Calculated properties

Within AM05, Cr2Ni in Fmmm is found to have a heat of formation of 0.0 eV/atom.
Within DFT (r2SCAN), RbP₃ in I4/mcm is found to have an atomic volume of 34 Å³/atom.
GaAl₃AsBi₃ in P3m1 (in the unit cell of GaAl₃AsSb₃) was studied in DFT-PBEsol, where its electronic density of states near the Fermi level (within about 0.2 eV) equals 0.071 states/eV per atom.
ZnTiF6 in C2/m was studied in DD-RSH-CAM, where its calculated E_g (direct) equals 11.18 eV.
GaLaCO in R-3m was studied in hybrid DFT (HSE06), where its lowest Γ-point phonon frequency excluding acoustic modes (imaginary reported as negative) equals 79.28 cm^-1.
ScYSi in P4/nmm was studied in mBEEF, where its heat of formation equals -0.7 eV/atom.
Mn3AgN in P-4m2 was studied in PBEsol+SOC, where its total magnetic moment per atom equals 0.0 μB per atom.
ZrNa₂RbKTe₄ in P2 was studied in hybrid DFT (HSE06), where its average distance from the Na site to its 4 nearest neighbors equals 3.080 Å.
Ag₅CdSr in I-4m2 was studied in TM, where its heat of formation equals -0.1 eV/atom.
Ga₃InTe₁₀ in Cm was studied in r²SCAN+D3(BJ), where its CBM effective mass equals 0.31 m_e.
CsAlC2S3O3 in P1 was studied in SevenNet-0 (machine-learned potential), where its bulk modulus B equals 24 GPa.
Mg₄Te₃S in Cm was studied in hybrid DFT (HSE06), where its highest phonon frequency at q = 0 for the cell used in the calculation equals 308.7 cm^-1 and its enthalpy of mixing ΔH_mix from the P63mc end members MgTe and MgS equals 40.70 meV/atom.
Within DFT-PBEsol, ZrWV4 in F-43m is found to have a ν_H of 0.429, a polycrystalline longitudinal sound velocity of 5.155 km/s, a v_t (polycrystal) of 1.815 km/s and a Debye temperature Θ_D from the average sound velocity of 250.1 K.
PtBa₂I in P2₁/m was studied in DFT-PBEsol, where its mean separation ⟨d⟩ between barium and its 4 closest neighbors equals 3.265 Å.
TaSnTiS₆ in P3m1 was studied in LDA (VWN), where its electronic density of states near the Fermi level (within about 0.2 eV) equals 0.301 states/eV per atom.
Within HSE12s, half-Heusler PtTiGe in F-43m (at 10 gigapascals) is found to have a calculated E_g (direct) of 2.721 eV.